At the PBEsol level, the (101) surface of SrCo2Sb2 (I4/mmm) (12.0 Å film) shows a work function φ of 4.42 eV. At the r²SCAN level, the (001) facet of orthorhombic Zr2CuSi4 (Cmcm) (3.7 Å thick layer) shows a work function φ of 4.34 eV. At the rev-vdW-DF2 level, the (110) surface of HfTi4C5 (C2/m) (8.8 Å film) shows a work function φ of 4.13 eV. According to PBEsol, the (11-20) surface of Ba2Rh2Zn (R-3m) (6.7 Å film) has a work function φ of 2.68 eV. At the r²SCAN level, the (010) facet of orthorhombic Pt2GeBi (Pbcm) (10.9 Å thick layer) shows a work function φ of 4.39 eV. According to SG4, the (100) surface of Ta3Mo8 (C2/m) (11.3 Å film) has a work function φ of 3.61 eV. At the HSE06 level, the (101) facet of tetragonal Ca2LaZn3 (P4/mmm) (10.3 Å thick layer) shows a work function φ of 3.00 eV. At the HSE06 level, the (110) facet of cubic strontium boride (Pm-3m) (8.9 Å thick layer) (remark: doubtful) shows a work function φ of 4.97 eV. Experimentally, SrB6 (Pm-3m) has a work function of 2.67 eV (thermionic emitter). At the HSE06 level, a film, in (101) orientation, of PtIn2 (~11 Å thick) shows a work function φ of 4.33 eV. According to HSE06, the (11-20) surface of Nb4InC2P (P-6m2) (8.0 Å film) has a work function φ of 3.76 eV. At the PBEsol level, a film, in (11-20) orientation, of YCuP (thickness ≈ 8 Å, indices referred to the ordered cell, Co substituted for the outermost Cu) shows a work function φ of 3.77 eV. According to HSE06, the (101) facet of tetragonal Pd4NiIn5 (P4/mmm) (12.6 Å thick layer) has a work function φ of 4.38 eV. According to HISS, a film, in (001) orientation, of Mg5In2Sn2 (thickness ≈ 12 Å, indices referred to the ordered cell, Cd substituted for the outermost In) has a work function φ of 3.72 eV. At the r2SCAN+D3(BJ) level, the (110) facet of cubic ScHfIrCu (F-43m) (11.4 Å thick layer) shows a work function φ of 3.89 eV. At the PBEsol level, the (11-20) facet of hexagonal Be2Hf (P6/mmm) (5.6 Å thick layer) shows a work function φ of 4.35 eV. According to PBEsol, the (110) facet of tetragonal IrCo2Ni2Al5 (P4mm) (4.1 Å thick layer) has a work function φ of 4.85 eV. According to r2SCAN+SOC, the (001) surface of ZrCuGe (Pnma) (14.6 Å film) has a work function φ of 3.43 eV. At the HSE06 level, the (100) facet of tetragonal ZrAu (P4/nmm) (12.3 Å thick layer) shows a work function φ of 3.41 eV. According to HSE12s, the (110) facet of tetragonal Ba5Zn4Ga (P4/mmm) (11.3 Å thick layer) has a work function φ of 2.47 eV. According to r2SCAN+SOC, the (010) surface of ScRh6Ga5 (Cmmm) (19.2 Å film) has a work function φ of 4.95 eV. According to r²SCAN, the (0001) facet of hexagonal MnFe3 (P6_3/mmc) (7.8 Å thick layer) has a work function φ of 4.62 eV. At the HSE06 level, the (100) facet of orthorhombic Zr3Fe (Cmcm) (6.5 Å thick layer) (remark: doubtful: the cells may be in different spin or electronic states, so their differences needn't come from the stated change) shows a work function φ of 3.27 eV. According to PBEsol, the (010) facet of orthorhombic Mg5Rh6Sn (Cmmm) (19.7 Å thick layer) has a work function φ of 4.35 eV. According to r2SCAN+SOC, the (010) facet of triclinic Ta10Nb3 (P-1) (10.8 Å thick layer) has a work function φ of 3.90 eV. At the PBEsol level, the (100) surface of VPt4Pd2 (C2/m) (8.6 Å film) shows a work function φ of 4.98 eV. At the PBEsol level, the (100) facet of tetragonal BaAg2InSe4 (I-42m) (10.8 Å thick layer) shows a work function φ of 5.56 eV. At the PBEsol level, the (0001) facet of trigonal samarium(III) oxide (P-3m1) (17.3 Å thick layer) shows a work function φ of 4.68 eV. When Sm2O3 (phase not stated) is measured, the work function is 3.32 eV (apparent, from Richardson plot, pulsed emission, thermionic emission). At the r²SCAN level, the (11-20) facet of trigonal Fe2Co3Pd3 (P3m1) (4.0 Å thick layer) shows a work function φ of 4.42 eV. At the LDA level, a film, in (110) orientation, of RhPt4 (~9 Å thick ({210} of the parent cubic lattice)) shows a work function φ of 5.62 eV. According to vdW-DF2, the (10-10) facet of hexagonal Y3NiIn3Sn2 (P-62m) (19.5 Å thick layer) has a work function φ of 3.28 eV. At the PBEsol level, the (110) facet of orthorhombic Zr3GeO (Cmcm) (13.4 Å thick layer) shows a work function φ of 3.64 eV. At the r2SCAN+rVV10 level, the (110) surface of MnCoCdSi (P4mm) (3.9 Å film) (remark: doubtful) shows a work function φ of 4.64 eV.